Task: estimate the r²SCAN result for the (P_In + Si_In) complex in zinc-blende InP (charge +1, Cs symmetry, local vibrational mode: the 4th highest of 10 found about its light atoms) (remark: the defect has a further local mode, which wasn't calculated; further local modes may be missing).
Answer: harmonic frequency 378 cm⁻¹

Q: What does ωB97M-V//PBE0-D3(BJ) give for gaseous Co(dmap)2 (dmap: 1-dimethylamino-2-propoxo)?
A: The spin multiplicity of the ground state is 2.

Q: What does ωB97M-V//ωB97X-D3(BJ) give for the gas-phase dissociative electron attachment e⁻ + SiF3(NiPr2) → SiF3 + NiPr2⁻ (remark: not checked against measurements)?
A: The thermodynamic threshold (T = 0 K) is 3.85 eV.

Q: What does rev-vdW-DF2//r2SCAN+rVV10 give for the reaction H(g) + H* → H2(g) (abstraction by a radical) at a surface Si atom on H-terminated Si0.5Ge0.5(001)-(2×1), pseudomorphically strained to Si (−2.0%) (surface supercell of 2.36 nm²) (remark: not checked against measurements; one random arrangement of the alloy)?
A: The net reaction energy including product desorption, from separated reactants to separated products is -1.28 eV, the ΔE_rxn from the separated reactants to the adsorbed products, prior to desorption is -1.32 eV and the desorption energy of the gaseous product is 0.04 eV.